DFT results

Compound & Symmetry & Case & Method & Result \\
\hline
Mg$_{4}$In$_{3}$Ga$_{2}$ & C2/m & neutral In vacancy (VIn) (next to 3 Ga, 2 In and 7 Mg), supercell of 36 atoms & HSEsol & mean density of states in a window of roughly ±0.4 eV centred on E$_{F}$ 0.343 states/eV per atom \\
Cr$_{2}$As & P4/nmm & - & PET-OMat-S (machine-learned potential) & heat of formation -0.03 eV per atom \\